Simulation summary

Formula	System	Theory	Remark	Result
silanol-terminated SiO₂ (α-cristobalite, (101) face) with 4.9 single ≡Si–OH sites per nm²	C atom (bonded to 3 H and C; one of 2 alike) of intact adsorbed GaMe2(OiPr), coverage 0.61 per nm²	HSE06 ΔSCF on r2SCAN+rVV10 geometries	its lab check passed, but had no case like this	core-level C 1s binding energy (from the vacuum level of the adsorbate-free surface, calibrated to one measured line) 290.09 eV
clean W(110)	C atom (bonded to H and 2 C, and to 2 W of the surface) of intact adsorbed Mo(C6H6)2, coverage 0.88 per nm²	PBEsol ΔSCF on r2SCAN+rVV10 geometries	its lab check passed, but had no case like this; partly dissociated, with a bond stretched by over 18%	core-level C 1s binding energy (from the Fermi level, calibrated to one measured line) 284.58 eV
bare, unpassivated (101̄0) AlN	C atom (bonded to 2 F and C) of intact adsorbed hexafluorobutadiene, coverage 1.08 per nm²	r2SCAN ΔSCF on r2SCAN+rVV10 geometries	its lab check passed, but had no case like this; at best metastable, as a reacted form is lower; less sure, as electrons probably drifted into a level that the hole pulls down	core-level C 1s binding energy (from the vacuum level of the adsorbate-free surface, calibrated to one measured line) 294.71 eV
clean Cu(111)	C atom (bonded to H, 2 C and La; one of 15 alike) of intact adsorbed LaCp3, coverage 1.14 per nm²	PBEsol ΔSCF on r2SCAN+rVV10 geometries	its lab check passed, but had no case like this; at best metastable, as a reacted form is lower	core-level C 1s binding energy (from the Fermi level, calibrated to one measured line) 283.52 eV
clean Co(0001)	C atom (bonded to 3 H and C; one of 3 alike) of intact adsorbed GaEt3, coverage 1.19 per nm²	RPBE ΔSCF on r2SCAN+rVV10 geometries	its lab check passed, but had no case like this; at best metastable, as a reacted form is lower	core-level C 1s binding energy (from the Fermi level, calibrated to one measured line) 284.24 eV
hydroxylated monoclinic ZrO₂(1̄11) surface (4.5 bridging OH/nm²)	C atom (bonded to 3 H and N; one of 3 alike) of intact adsorbed NMe3, coverage 0.75 per nm²	r2SCAN ΔSCF on r2SCAN+rVV10 geometries	its lab check passed, but had no case like this	core-level C 1s binding energy (from the vacuum level of the adsorbate-free surface, calibrated to one measured line) 290.27 eV
bare GaAs(110)	C atom (in C6H14N; bonded to H, N and 2 C; one of 2 alike) of the adsorbed product of the step SiH3(NiPr2) → SiH3* + NiPr2*, coverage 0.74 per nm²	r2SCAN ΔSCF on r2SCAN+rVV10 geometries	its lab check passed, but had no case like this; the product may have lower forms	core-level C 1s binding energy (from the vacuum level of the adsorbate-free surface, calibrated to one measured line) 289.79 eV
clean Al(111)	C atom (bonded to 3 H and N; one of 4 alike) of intact adsorbed Hf(NEtMe)4, coverage 0.69 per nm²	PBEsol ΔSCF on r2SCAN+rVV10 geometries	its lab check passed, but had no case like this	core-level C 1s binding energy (from the Fermi level, calibrated to one measured line) 285.73 eV
fluorinated monoclinic HfO2(-111), with 18.3 F per nm²	C atom (bonded to 2 H, C and Zn; C-C 1.53 Å, C-Zn 1.92 Å) of intact adsorbed ZnEt2, coverage 0.76 per nm²	HSE06 ΔSCF on r2SCAN+rVV10 geometries	its lab check passed, but had no case like this; the surface is metastable, as it has a lower form; a bond of the surface opens	core-level C 1s binding energy (from the vacuum level of the adsorbate-free surface, calibrated to one measured line) 289.05 eV
(0001)-oriented α-Al₂O₃ with its surface hydroxylated to 15.3 bridging OH per nm²	C atom (in a molecule with no bond to the surface; bonded to O and Ru; one of 3 alike) of intact adsorbed tricarbonyl(2,3-dimethylbutadiene)ruthenium, coverage 0.73 per nm²	PBEsol ΔSCF on r2SCAN+rVV10 geometries	its lab check passed, but had no case like this	core-level C 1s binding energy (from the vacuum level of the adsorbate-free surface, calibrated to one measured line) 291.73 eV
OH-terminated amorphous InGaZnO₄ (6.9 OH nm⁻²)	C atom (in a molecule with no bond to the surface; bonded to 3 H and C; one of 4 alike) of intact adsorbed SiH3(NiPr2), coverage 0.86 per nm²	HSE06 ΔSCF on r2SCAN+rVV10 geometries	its lab check passed, but had no case like this; one small patch, and a learned potential made the glass; the surface is metastable, as it has a lower form	core-level C 1s binding energy (from the vacuum level of the adsorbate-free surface, calibrated to one measured line) 289.73 eV
hydroxylated anatase TiO2(001), with 4.7 terminal OH per nm²	C atom (in C2H8NOTi; bonded to 3 H and N; one of 2 alike) of the adsorbed product of the step (O)2Ti(NMe2)2* + H2O → (O)2Ti(NMe2)(OH)* + HNMe2 (earlier: Ti(NMe2)4 binds at O-H and loses NMe2 as HNMe2, then the grafted group loses NMe2 as HNMe2 to another O-H), coverage 0.78 per nm²	HSE06 ΔSCF on r2SCAN+rVV10 geometries	its lab check passed, but had no case like this; the real surface's full reconstruction is left out; one NMe2 had taken a further hydrogen beforehand, which the equation doesn't show; the product may have lower forms	core-level C 1s binding energy (from the vacuum level of the adsorbate-free surface, calibrated to one measured line) 292.25 eV
clean Mo(110)	C atom (bonded to 3 H and C, and to Mo of the surface) of intact adsorbed Ta(NtBu)(NEt2)3, coverage 0.65 per nm²	PBEsol ΔSCF on r2SCAN+rVV10 geometries	its lab check passed, but had no case like this	core-level C 1s binding energy (from the Fermi level, calibrated to one measured line) 284.57 eV
clean Ir(111)	C atom (bonded to 3 H and C; C-C 1.49 Å; one of 4 alike) of intact adsorbed Ir(acac)3, coverage 0.63 per nm²	PBEsol ΔSCF on r2SCAN+rVV10 geometries	its lab check passed, but had no case like this	core-level C 1s binding energy (from the Fermi level, calibrated to one measured line) 284.75 eV
clean (010) surface of β-Ga₂O₃	C atom (in C2H6Al; bonded to 3 H and Al) of reacted AlMe3 (split into C2H6Al (on Ga and O) and CH3 (on Ga)), coverage 0.73 per nm²	r2SCAN ΔSCF on r2SCAN+rVV10 geometries	its lab check passed, but had no case like this; the surface is metastable, as it has a lower form; other products may be lower	core-level C 1s binding energy (from the vacuum level of the adsorbate-free surface, calibrated to one measured line) 289.46 eV
bare Ge(100), with buckled dimers (p(2×2))	C atom (bonded to O, and to Ge of the surface) of intact adsorbed CO, coverage 0.78 per nm²	r2SCAN ΔSCF on r2SCAN+rVV10 geometries	less sure, as electrons probably drifted into a level that the hole pulls down	core-level C 1s binding energy (from the vacuum level of the adsorbate-free surface, calibrated to one measured line) 291.51 eV
Ru(0001) with a quarter monolayer of atomic oxygen adsorbed at hcp hollows in a (2×2) arrangement	C atom (bonded to H and 2 C; one of 4 alike) of intact adsorbed NiCp2, coverage 0.99 per nm²	r2SCAN ΔSCF on r2SCAN+rVV10 geometries	its lab check passed, but had no case like this; partly dissociated, with a bond stretched by over 18%	core-level C 1s binding energy (from the Fermi level, calibrated to one measured line) 283.32 eV